{"compound": "gas-phase reaction ZnBr2 + H2O → ZnBr(OH) + HBr", "method": "ωB97M-V", "magnitude of the transition state's imaginary frequency [cm-1]": 232, "O-H distance in the transition state (breaking bond) [Å]": 1.603, "Zn-Br distance in the transition state (breaking bond) [Å]": 2.792, "Br-H distance in the transition state (forming bond) [Å]": 1.493, "Zn-O distance in the transition state (forming bond) [Å]": 1.819}
{"compound": "gas-phase reaction SnMe3(NEt2) → SnHMe3 + EtN=CHMe", "method": "PBE0-D3(BJ)", "magnitude of the transition state's imaginary frequency [cm-1]": 842, "C-H distance in the transition state (breaking bond) [Å]": 1.484, "Sn-N distance in the transition state (breaking bond) [Å]": 2.448, "Sn-H distance in the transition state (forming bond) [Å]": 1.952}
{"compound": "gas-phase reaction B(NEtMe)3 → BH(NEtMe)2 + MeN=CHMe", "method": "PBE0-D3(BJ)", "magnitude of the transition state's imaginary frequency [cm-1]": 560, "C-H distance in the transition state (breaking bond) [Å]": 1.766, "B-N distance in the transition state (breaking bond) [Å]": 1.729, "B-H distance in the transition state (forming bond) [Å]": 1.310}
{"compound": "gas-phase reaction HfCp(NMe2)3 + HF → HfF(NMe2)3 + CpH", "method": "PBE0-D3(BJ)", "magnitude of the transition state's imaginary frequency [cm-1]": 709, "F-H distance in the transition state (breaking bond) [Å]": 1.155, "Hf-C distance in the transition state (breaking bond) [Å]": 3.602, "C-H distance in the transition state (forming bond) [Å]": 1.410, "Hf-F distance in the transition state (forming bond) [Å]": 2.170}
{"compound": "the gas-phase reaction PdCp(allyl) + H2O → PdCp(OH) + propene", "method": "PBE0-D3(BJ)", "magnitude of the transition state's imaginary frequency [cm-1]": 1255, "O-H distance in the transition state (breaking bond) [Å]": 1.267, "Pd-C distance in the transition state (breaking bond) [Å]": 3.281, "C-H distance in the transition state (forming bond) [Å]": 1.333, "Pd-O distance in the transition state (forming bond) [Å]": 2.049}
{"compound": "the gas-phase reaction BH2(nPr) → BH + C3H8", "method": "PBE0-D3(BJ)", "magnitude of the transition state's imaginary frequency [cm-1]": 913, "B-H distance in the transition state (breaking bond) [Å]": 1.282, "B-C distance in the transition state (breaking bond) [Å]": 2.050, "C-H distance in the transition state (forming bond) [Å]": 1.333}
{"compound": "the gas-phase reaction Al(N(CH3)2)2Cl → AlH(N(CH3)2)Cl + CH3NCH2", "method": "PBE0-D3(BJ)", "magnitude of the transition state's imaginary frequency [cm-1]": 557, "C-H distance in the transition state (breaking bond) [Å]": 1.736, "Al-N distance in the transition state (breaking bond) [Å]": 1.96, "Al-H distance in the transition state (forming bond) [Å]": 1.707}
{"compound": "gas-phase reaction HfCp2Me2 + NH3 → HfCpMe2(NH2) + CpH", "method": "PBE0-D3(BJ)", "magnitude of the transition state's imaginary frequency [cm-1]": 846, "N-H distance in the transition state (breaking bond) [Å]": 1.501, "Hf-C distance in the transition state (breaking bond) [Å]": 3.825, "C-H distance in the transition state (forming bond) [Å]": 1.279, "Hf-N distance in the transition state (forming bond) [Å]": 2.144}
{"compound": "gas-phase reaction Ti(NEtMe)4 + HF → TiF(NEtMe)3 + HNEtMe", "method": "PBE0-D3(BJ)", "magnitude of the transition state's imaginary frequency [cm-1]": 270, "F-H distance in the transition state (breaking bond) [Å]": 1.145, "Ti-N distance in the transition state (breaking bond) [Å]": 2.090, "N-H distance in the transition state (forming bond) [Å]": 1.263, "Ti-F distance in the transition state (forming bond) [Å]": 2.788}
{"compound": "the gas-phase reaction WO2Cl2 + H2O → WO2Cl(OH) + HCl", "method": "PBE0-D3(BJ)", "magnitude of the transition state's imaginary frequency [cm-1]": 708, "O-H distance in the transition state (breaking bond) [Å]": 1.286, "W-Cl distance in the transition state (breaking bond) [Å]": 2.752, "Cl-H distance in the transition state (forming bond) [Å]": 1.469, "W-O distance in the transition state (forming bond) [Å]": 1.995}
{"compound": "gas-phase reaction BMe2(StBu) → BMe2(SH) + Me2C=CH2", "method": "PBE0-D3(BJ)", "magnitude of the transition state's imaginary frequency [cm-1]": 684, "C-H distance in the transition state (breaking bond) [Å]": 1.217, "S-C distance in the transition state (breaking bond) [Å]": 2.859, "S-H distance in the transition state (forming bond) [Å]": 1.884}
{"compound": "gas-phase reaction Pd(hfac)2 + H2 → PdH(hfac) + Hhfac", "system": "hfac: hexafluoroacetylacetonato", "method": "ωB97M-V", "magnitude of the transition state's imaginary frequency [cm-1]": 539, "H-H distance in the transition state (breaking bond) [Å]": 0.918, "Pd-O distance in the transition state (breaking bond) [Å]": 2.989, "O-H distance in the transition state (forming bond) [Å]": 1.475, "Pd-H distance in the transition state (forming bond) [Å]": 1.636}